Computed values

amorphous InGaZnO4 of low density (5.53 g/cm³), O atom (bonded to 2 In and 1 Ga; to 2 In and 2 Ga without the defect; 2.53 Å from the defect) at an O vacancy (charge +2; the missing O was bonded to 1 In and 2 Ga; nearest metals In at 2.1 Å, Ga at 2.6 Å, Ga at 2.6 Å, In at 3.3 Å and Zn at 3.4 Å) by r2SCAN meta-GGA (remark: not checked against measurements; a learned potential made the glass; without the cell's charged background, about 0.2 eV higher per unit of positive charge; with the core hole its sign may differ) => O 1s binding energy shift in the initial-state approximation, relative to the O mean in the pristine film 0.28 eV, O 1s binding energy shift without final-state effects, relative to the same atom in the absence of the defect -0.04 eV
non-crystalline In–Ga–Zn oxide with [In]:[Ga]:[Zn] = 2:1:2, O atom (bonded to 1 In, 1 Ga and 1 Zn; 3.13 Å from the defect) at interstitial H (charge -1; as H on metal; nearest metals Zn at 1.8 Å, In at 1.9 Å, Zn at 2.4 Å, In at 3.3 Å and Zn at 3.4 Å) by r2SCAN meta-GGA (remark: not checked against measurements; a learned potential made the glass; usually not the lowest form at this charge; without the cell's charged background, about 0.2 eV higher per unit of positive charge; with the core hole its sign may differ) => O 1s binding energy shift in the initial-state approximation, relative to the O mean in the pristine film 0.38 eV, O 1s binding energy shift without final-state effects, relative to the same atom in the absence of the defect -0.02 eV